Calculated properties

r2SCAN with HSE06 band edges gives a $\mathrm{Ba_{Ge}}$ center in rutile germanium(IV) oxide (No. 136) (remark: such peaks were too low in GaN) an emission maximum assuming radiative electron capture by a center of charge 0 of 1.31 eV. r2SCAN+rVV10 with HSE06 band edges + a polaron self-interaction correction predicts that a $\mathrm{Au_{Mg}}$ center in MgZnSe$_2$ (No. 115) (atomically ordered alloy) (remark: such peaks were too low in GaN; this method missed its lab check on levels) has an emission maximum assuming radiative electron capture by a center of charge 0 of 1.25 eV. r2SCAN with HSE06 band edges predicts that a $\mathrm{Pt_{i}}$ center in rutile magnesium difluoride (remark: a lower state may be missing; such peaks were too low in GaN) has a photoluminescence peak energy for radiative recombination of a valence-band hole with the defect in charge state 0 of 2.96 eV. r2SCAN with HSE06 band edges gives a $\mathrm{Re_{Ti}}$ center in lead zirconate titanate 50/50 (Pb$_2$ZrTiO$_6$) (No. 160) (remark: a charge may not be stable; such peaks were too low in GaN) a photoluminescence peak energy for radiative recombination of a valence-band hole with the defect in charge state +1 of 1.19 eV. r2SCAN with HSE06 band edges predicts that a $\mathrm{Ce_{Nb}}$ center in B-diniobium pentoxide (remark: such peaks were too low in GaN; not checked against measurements) has an emission maximum assuming radiative electron capture by a center of charge 0 of 2.04 eV. r2SCAN with HSE06 band edges gives a $\mathrm{Ru_{Al}}$ center in Ga$_3$AlP$_4$ (No. 215) (atomically ordered alloy) (remark: such peaks were too low in GaN) an emission maximum assuming radiative electron capture by a center of charge +1 of 0.96 eV. r2SCAN with HSE06 band edges predicts that a $\mathrm{As_{N}}$ center in Al$_7$BN$_8$ (No. 8) (ordered alloy, substitution at a 2a site surrounded by 1 boron and 3 aluminum atoms, on average 1.83 Å away) (remark: a charge may not be stable; such peaks were too low in GaN) has an emission maximum assuming radiative electron capture by a center of charge +1 of 2.98 eV. r2SCAN with HSE06 band edges + a polaron self-interaction correction gives a $\mathrm{Ba_{Al}}$ center in YAG (yttrium aluminium garnet) (24d site, 4-fold O coordination, mean distance 1.77 Å) (remark: a lower state may be missing; a charge may not be stable; such peaks were too low in GaN; this method missed its lab check on levels) an emission maximum assuming radiative electron capture by a center of charge 0 of 2.63 eV. r2SCAN+rVV10 with HSE06 band edges predicts that a $\mathrm{Ru_{Ge}}$ center in Ge$_4$Se$_3$S (No. 2) (ordered alloy, Wyckoff position 2i with 1 S and 2 Se neighbors at an average distance of 2.53 Å) (remark: a charge may not be stable; such peaks were too low in GaN) has a photoluminescence peak energy for radiative recombination of a valence-band hole with the defect in charge state -1 of 0.60 eV. r2SCAN with HSE06 band edges gives a $\mathrm{W_{Hf}}$ center in zircon-type hafnium(IV) silicate (remark: such peaks were too low in GaN) a photoluminescence peak energy for radiative recombination of a valence-band hole with the defect in charge state 0 of 2.55 eV. r2SCAN with HSE06 band edges gives a $\mathrm{Ti_{Al}}$ center in InAl$_3$As$_4$ (No. 215) (atomically ordered alloy) (remark: such peaks were too low in GaN; this method missed its lab check on levels) an emission maximum assuming radiative electron capture by a center of charge +1 of 1.15 eV. r2SCAN with HSE06 band edges predicts that a $\mathrm{Ir_{Si}}$ center in silicon carbodiimide nitride (Si$_2$CN$_4$) (No. 41) (remark: such peaks were too low in GaN) has an emission maximum assuming radiative electron capture by a center of charge 0 of 2.29 eV.